Simulation summary

[HSE06] hexagonal Ir3Hf5 in P63/mcm, substitutional Zr on the Hf site (8-fold site), 1 in 20: D(E) averaged from about 0.4 eV below to about 0.4 eV above E_F = 0.696 states/eV per atom
[HSE06] hexagonal LiNbO2 (lithium niobite) in P63/mmc, substitutional Re on the Li site, 1 in 8: computed max. energy gap near E_F = 1.296 eV, computed electronic gap between occupied and empty levels = 1.296 eV